Calculated properties

alpha-cristobalite SiO2 (101) surface, single silanol coverage 4.9 /nm², reaction O-WCl4* + AlMe3 → O-WMeCl3* + AlMe2Cl (ligand swap with a co-reactant; following O-H* + WCl5 → O-WCl4* + HCl; the grafted W is bonded to one O and one OH of the surface), 1.63 nm² supercell by r²SCAN+rVV10 → R(W-C) in the transition-state geometry, new bond 2.22 Å, R(Al-Cl) in the transition-state geometry, new bond 2.21 Å, d(C–Al) at the TS (bond cleaved) 2.34 Å, d(W–Cl) at the TS (bond cleaved) 2.61 Å, lower bound on the imaginary frequency of the transition state 25 cm-1
low-density non-crystalline InGaZnO4 (mass density 4.75 g/cm³), O atom (of those within 4 Å) whose 1s level changes most at an O vacancy (charge 0) by LAK with a full core hole on r²SCAN geometries (remark: such values missed their lab check; a learned potential made the glass; some sites aren't minima in HSE06; some sites include a lasting rearrangement of the glass) → mean of 15 site-resolved O K-edge NEXAFS onsets (threshold of 0.25 Mb, spectra broadened by 1 eV and calibrated to the experimental peak of ZnO) 531.46 eV, onset energy E_onset of the O K absorption edge at 0.25 Mb (smallest of 15 site values, 1 eV broadening, calibrated against the measured ZnO peak) 530.70 eV, upper end of the range of oxygen K-edge onsets across 15 sites (defined at 0.25 Mb, 1 eV spectral broadening, energy axis calibrated with the measured ZnO peak) 531.93 eV, variability (1 SD) of the O K-edge absorption threshold across 15 sites 0.35 eV, site-averaged oxygen K-edge X-ray absorption onset for the 3 atoms bound to 2 indium and 1 gallium (taken at 0.25 Mb after 1 eV broadening and calibration to the experimental peak of ZnO) 531.61 eV, mean O K-edge absorption onset over the 4 sites bonded to 1 In, 1 Ga and 1 Zn (cross-section threshold 0.25 Mb, 1 eV broadening, calibrated to the measured ZnO peak) 531.17 eV